DFT results

With PBEsol, we obtain for the Ag4Ba3La(110) surface (space group P4/mmm) (slab thickness = 13.9 Å) a mean density of states in a window of roughly ±0.2 eV centred on EF of 1.011 states/eV per atom.
Calculations on the GaHf5(010) surface (space group Cmmm) (slab thickness = 6.5 Å) with SCAN+rVV10 yield a mean density of states in a window of roughly ±0.2 eV centred on EF of 1.732 states/eV per atom.